* Ru2Rb4OCl10 (I4/mmm, tetragonal): r2SCAN+rVV10 field gradient Vzz (Ru) 8.47 ×10²¹ V/m², field gradient's asymmetry (Ru) 0.00, quadrupole coupling size (Ru) 94.2 MHz, highest NQR line (Ru) 28.3 MHz, field gradient Vzz (O) -1.21 ×10²¹ V/m², field gradient's asymmetry (O) 0.00